First-principles data

1. Mg4SnGeSi2N8 in P1: GGA-PBE (remark: doubtful: it includes the strain energy of another functional's geometry) alloy formation enthalpy from the Pc parent compounds Mg2GeSiN4 and Mg2SnSiN4 1.223 meV atom⁻¹
2. L12 TiZn3, (111) surface, 8.9 Å film: PET-MAD-S 1.6 (machine-learned potential) surface energy σ 1.60 J m-2
3. In2AlAs2Sb in Imm2, (010) surface, 8.7 Å film: r²SCAN IP 4.91 eV
4. HfCoNiSi2 in I-4m2, (100) surface, 3.7 Å film: GGA-PBEsol density of states within about 0.2 eV of the Fermi energy 0.567 states/eV per atom
5. Ba2HfZrO6 in P4/mmm, N substituting for O (next to 2 Hf), 1 in 18: GGA-PBEsol a 5.899 Å, cell length c 4.204 Å, mean distance between the dopant and its 2 nearest neighbours 2.146 Å, relative change in volume per atom 0.686 %
6. tin platinum selenide (SnPt2Se6) in P-3m1, neutral Se_Sn, 36-atom cell, from the pure elements: SevenNet-l3i5 (machine-learned potential) (remark: doubtful: it includes the strain energy of another functional's geometry) energy of formation 1.67 eV
7. tungsten molybdenum telluride (WMoTe4) in C2/m, ultrathin sheet, 2 layers: HSE06@PBE computed Eg 1.43 eV
8. Ge2CO2 in I-4m2: PBEsol+D3(BJ) (remark: doubtful: it includes the strain energy of another functional's geometry) ΔHf -0.70 eV atom⁻¹
9. yttrium holmium nitride (YHo3N4) in Pm-3m: PET-OMat-S (machine-learned potential) ΔHf -1.80 eV atom⁻¹
10. molybdenum chromium carbide (MoCrC2) in P-3m1: GGA-PBEsol a 2.805 Å, cell length c 5.431 Å, density ρ 7.716 g cm⁻³, nearest-neighbor distance averaged over all atoms 2.083 Å, minimum distance between any two atoms 2.050 Å
11. zinc-blende GaAs in F-43m: revPBE polycrystalline longitudinal sound velocity 4.541 km s⁻¹, S-wave velocity of the polycrystalline material 2.740 km s⁻¹, Debye temperature from elastic constants 310.7 K; vs measured: longitudinal speed of sound 5.2 km/s (cubic), transverse speed of sound 3.35 km/s (300 K), Debye temperature 360 K (effective value at 300 K)
12. delta-WN in P-6m2, (11-20) surface, 8.6 Å film: GGA-PBE workfunction 4.48 eV; vs measured: WN (phase not stated): work function 5 eV (capacitor top electrode material)